DFT (r2SCAN) run on Cs2BaP2O6 [R-3m, no. 166] finished: energy above the ground-state hull = 10 meV atom⁻¹, crystal binding energy relative to isolated atoms = 5.09 eV atom⁻¹, ρ = 4.41 g cm⁻³
DFT (r2SCAN) run on Sc2Mg3Ru [P4/mmm, no. 123] finished: K_0 = 60 GPa
DFT (r2SCAN) run on ZrRhPdAl [F-43m, no. 216] finished: L* (CIELAB colour) = 68, CIE a* = 3, CIE b* = -4, chroma in the CIE L*a*b* colour space = 5
DFT (r2SCAN) run on CsK4Hg3F12 [Im-3, no. 204] finished: distance between the nearest mercury and fluorine atoms = 2.14 Å, distance between the nearest potassium and fluorine atoms = 2.58 Å, distance between the nearest cesium and fluorine atoms = 3.38 Å
r2SCAN shifted to the HSE06 gap+SOC run on Bi2HfS5 [Cmcm] finished: refractive index along the a axis at 589 nm = 4.14, n_b(589 nm) = 3.61, refractive index at 589 nm for light polarized along c = 4.25
DFT (r2SCAN) run on Sc2Mg3Ag4 [P-3m1, no. 164] finished: wavelength of the reflectance dip = 440 nm, reflectivity at the dip = 42 %
DFT (r2SCAN) run on NbWMo3 [C2/m, no. 12] finished: unscreened free-carrier plasma energy ħω_p = 7.07 eV, minimum Drude plasma frequency over polarization directions = 6.68 eV, lowest plasmon energy = 10.91 eV, −ε_1/ε_2 at 633 nm = 0.07, solar absorptance α_s (opaque) = 34 %, VLT (10 nm film) = 15 %
r2SCAN+U run on Li2CdNiF6 [R3, no. 146] finished: avg. Bader vol. (Li) = 3.0 Å³, avg. Bader vol. (Cd) = 14.1 Å³, avg. Bader vol. (Ni) = 8.9 Å³, avg. Bader vol. (F) = 13.5 Å³